Calculated properties

When Mg3Rh2PtIn3 in P-62m is calculated with mBEEF, the calculated band gap Eg is 0.00 eV.

We ran DFT-PBEsol on B3N2As in I-4m2 (-2.4% uniaxial strain along [001]) and found that its E_strain is 6.810 meV atom⁻¹ and its uniaxial stress (+ tensile, − compressive) is -10.92 GPa.

We ran optB88-vdW on CaHOF in #160 (biaxially strained by -0.8% in the (0001) plane) and found that its E_strain is 0.703 meV atom⁻¹ and its mean in-plane stress (negative in compression) is -1.096 GPa.

We ran vdW-DF3-opt1 on cadmium hafnate in #148 (biaxially strained by +2.4% in the (10-10) plane) and found that its cell volume per atom is 13.4 Å³ per atom.

We ran PET-MAD-S 1.6+D3(BJ) (machine-learned potential) on CsSnGaF6 in #1 (uniaxial strain ε = -1.2% along [001]) and found that its E_strain is 0.100 meV atom⁻¹ and its uniaxial stress (+ tensile, − compressive) is -0.160 GPa.

When W3Rh2Pt in #123 is calculated with DFT-r2SCAN, the density of electronic states g(E) within roughly 0.2 eV on either side of the Fermi level is 0.470 states/eV per atom, the isotropically averaged Drude plasma energy is 5.808 eV, the basal-plane Drude plasma energy ħω_p is 6.392 eV, the direction-averaged ρλ is 11.37 10⁻¹⁶ Ω m², the ab-plane ρ × λ is 9.515 10⁻¹⁶ Ω m² and the (ρλ)_c is 18.64 10⁻¹⁶ Ω m².

When YZrF6 in #225 (uniaxially strained by +1.5% along [110], zero transverse strain) is calculated with r²SCAN+rVV10, the density of electronic states g(E) within roughly 0.2 eV on either side of the Fermi level is 0.997 states/eV per atom, the E_strain is 1.674 meV atom⁻¹ and the uniaxial stress (+ tensile, − compressive) is 1.661 GPa.

When Hf2Ir in #140 is calculated with AM05, the density of electronic states g(E) within roughly 0.2 eV on either side of the Fermi level is 0.950 states/eV per atom.

We ran DFT-PBEsol on SrZrSO6 in P312 (+3.6% shear strain between [11-20] and [0001]) (remark: without LO-TO splitting) and found that its top zone-centre optical mode is 738 1/cm.

When ordered LaSe0.5S1.5 in #44 is calculated with DFT-PBEsol, the one-third of the trace of the high-frequency dielectric tensor is 6.842 and the orientationally averaged refractive index in the long-wavelength limit is 2.616.

When Si4C3Ge in P-43m is calculated with DFT (LDA), the cell volume per atom is 12.4 Å³ per atom.

When GaSc2AlN4 in #47 is calculated with DFT-PBEsol, the calculated band gap Eg is 0.53 eV.